Calculated properties

formula, symmetry, functional, result
Ag3NbS4, P-43n, r2SCAN+rVV10, enthalpy of formation -0.46 eV per atom
strontium gallium tantalate(211), "I4/m, No. 87", r²SCAN, surface energy per unit area 1.42 J/m2